Calculated properties

Li3Al2As2 (C2/m) | PBEsol | mean distance from the As site to its 8 nearest neighbours 2.748 Å